| Compound | Space group | System | Theory | dNN(Mn) at the dislocation core, q = -1 [angstrom] | Löwdin Q(Mn), core site, charge state -1 [e] | Hirshfeld moment on the Mn atom at the dislocation core (q = -1) [Bohr magnetons] | Distance from the dislocation core center to the most stable site, q = -1 [angstrom] | Excess Voronoi volume of its most stable site in the clean dislocation core, for charge state -1 [%] |
|---|---|---|---|---|---|---|---|---|
| silicon | Fd-3m | substitutional Mn on the Si site at the 30° Shockley partial dislocation, Burgers vector 1/6⟨112⟩, line along ⟨110⟩, glide plane (111), core structure: glide set, with its core atoms paired along the line, one defect per 15.4 Å of line | r2SCAN | 2.42 | 0.92 | 3.79 | 2.0 | 8.2 |